CsMgTe2Tl (C2/m, #12) / EV93 / orientationally averaged effective hole mass (harmonic average): 1.979 m₀